Computed values

vanadium monoxide (11-20) in No. 166, 7.9 Å film; r2SCAN meta-GGA (remark: doubtful); magnetization M 0.50 μ_B/atom